Computed values

| compound | space group | case | theory | remark | result |
|---|---|---|---|---|---|
| WC | P-6m2 | WC-type, equibiaxial tensile strain in the (0001) plane, relaxed along the plane normal | PBEsol | past the first instability in r2SCAN | in-plane Cauchy stress (σ_1 + σ_2)/2 under 16% biaxial strain 70.9 GPa; in-plane Cauchy stress (σ_1 + σ_2)/2 under 18% biaxial strain 72.3 GPa; in-plane Cauchy stress (σ_1 + σ_2)/2 under 20% biaxial strain 72.2 GPa; in-plane Cauchy stress (σ_1 + σ_2)/2 under 22% biaxial strain 68.9 GPa |
| Co | P6_3/mmc | biaxial tension, ε_xx = ε_yy, σ_zz = 0, z ⊥ (0001) | r2SCAN | - | in-plane Cauchy stress (σ_1 + σ_2)/2 under 13% biaxial strain 21.3 GPa; in-plane Cauchy stress (σ_1 + σ_2)/2 under 14% biaxial strain 20.3 GPa |
| Ru | Fm-3m | biaxial tension, ε_xx = ε_yy, σ_zz = 0, z ⊥ (110) | r2SCAN | past the first instability in r2SCAN | in-plane Cauchy stress (σ_1 + σ_2)/2 under 15% biaxial strain 44.6 GPa; in-plane Cauchy stress (σ_1 + σ_2)/2 under 16% biaxial strain 42.6 GPa |
| TaAl3 | I4/mmm | D0₂₂ structure, equibiaxial tensile loading of the (100) plane, plane normal stress-free | PBEsol | past the first instability in r2SCAN | in-plane Cauchy stress (σ_1 + σ_2)/2 under 9% biaxial strain 15.0 GPa; in-plane Cauchy stress (σ_1 + σ_2)/2 under 10% biaxial strain 15.1 GPa; in-plane Cauchy stress (σ_1 + σ_2)/2 under 10.5% biaxial strain 14.9 GPa; in-plane Cauchy stress (σ_1 + σ_2)/2 under 11% biaxial strain 14.3 GPa; in-plane Cauchy stress (σ_1 + σ_2)/2 under 12% biaxial strain 7.38 GPa |
| PtAl2 | Fm-3m | fluorite-type structure, in biaxial tension in (100), equal strains in the plane, free along its normal | RPBE | past the first instability in r2SCAN | in-plane Cauchy stress (σ_1 + σ_2)/2 under 24% biaxial strain 19.9 GPa; in-plane Cauchy stress (σ_1 + σ_2)/2 under 26% biaxial strain 19.9 GPa; in-plane Cauchy stress (σ_1 + σ_2)/2 under 28% biaxial strain 19.7 GPa; in-plane Cauchy stress (σ_1 + σ_2)/2 under 30% biaxial strain 19.4 GPa |